DFT results

r²SCAN gives the (301) facet of monoclinic GeV8W (P2/m, monoclinic) a surface energy per unit area of 2.70 J m-2.
r²SCAN gives orthorhombic SiTa (Cmme, orthorhombic) a V/N of 15.4 Å³ per atom.
r2SCAN+U predicts that hexagonal FeNi6O7 (P6_3/mmc, hexagonal) has a ΔH_f of -1.24 eV atom⁻¹.
r²SCAN predicts that the (310) surface of Mn4Ge (I4/m) has a vacuum work function of 4.09 eV.
r2SCAN+rVV10 predicts that triclinic B4Be4H8O20Y4 (P1, triclinic) has a crystallographic density D_x of 3.90 g/cm^3, a formation energy with respect to competing phases of 44 meV atom⁻¹ and a cohesive energy of 5.94 eV atom⁻¹.
r2SCAN+rVV10 gives orthorhombic Ga2InLaO6 (Ibca, orthorhombic) a computed band gap of 2.99 eV.
r2SCAN+U with independent particles and r2SCAN+U's gap, at long wavelengths gives rhombohedral LaO24Ti15 (R-3, rhombohedral) (gap: own, wavelength: 589, thickness: 500) a zero-frequency IPA refractive index n(0) of 2.48 and a Δn(ω→0) in the IPA of 0.113.
r²SCAN predicts that tetragonal AgBaCuSe4Ti (I-4, tetragonal) has a ΔH_f of -1.10 eV atom⁻¹.
r2SCAN+rVV10 predicts that RuAu3P3 (P21) has a ΔH_f of -0.28 eV atom⁻¹.
r²SCAN gives tetragonal As4Be3Mn2N4Ni8Si3Th4 (I4/mmm, tetragonal) a V/N of 14.5 Å³ per atom.
r2SCAN+U predicts that Cs31Ti8O31 (P1) (remark: the magnetic order is undecided) has a largest atom-resolved magnetic moment of 0.26 μB and a net magnetization of 0.01 T.
r2SCAN+U gives hexagonal HgNi3O4 (P6_3/mmc, hexagonal) a ΔH_f of -1.02 eV atom⁻¹.
r²SCAN predicts that monoclinic SrTe2Zn (Cc, monoclinic) (non-spin-polarized) has a V/N of 33.2 Å³ per atom.
HSE gives tetragonal BiLiO2 (P4mm, tetragonal) a computed band gap of 2.30 eV.
r2SCAN+U gives Cu2Ni2O5 (P2/m) a computed band gap of 0.00 eV.
r²SCAN gives rhombohedral Co4Ir5Ni (R3m, rhombohedral) a crystallographic density D_x of 16.27 g/cm^3, a formation energy with respect to competing phases of 41 meV atom⁻¹, a cohesive energy of 5.89 eV atom⁻¹ and an electronic density of states at the Fermi level N(E_F) of 0.79 per eV per atom.
r²SCAN gives monoclinic B3Mn (C2/m, monoclinic) a largest atom-resolved magnetic moment of 0.67 μB, a net magnetization of 0.00 T, a magnitude of the spin polarization at the Fermi level of 0.00 % and an E(lowest non-FM order) − E(FM) of -10 meV per magnetic atom.
r²SCAN gives ScRuAs (P-62m) an incompressibility of 168 GPa.
r2SCAN+rVV10 predicts that the (100) facet of monoclinic As2SSe2 (C2/m, monoclinic) has a surface energy per unit area of 0.19 J m-2.
r²SCAN predicts that the (11-22) facet of hexagonal BaNbO6RuSr (P6_3/mmc, hexagonal) has a surface energy per unit area of 1.40 J m-2.
r²SCAN predicts that trigonal AlMo4N5 (P3m1, trigonal) has a ΔH_f of -0.67 eV atom⁻¹.
GGA-PBEsol gives tetragonal B2NiOs4Sc2V (P4/mbm, tetragonal) a magnetic moment per atom of 0.00 μ_B/atom.
HSE predicts that tetragonal Al2Cu2NbSc (I-42d, tetragonal) has a computed band gap of 0.00 eV.
HSE predicts that orthorhombic CuLa4O11Ti2 (Amm2, orthorhombic) has a largest atom-resolved magnetic moment of 0.65 μB, a net magnetization of 0.00 T and an E(lowest non-FM order) − E(FM) of -194 meV per magnetic atom.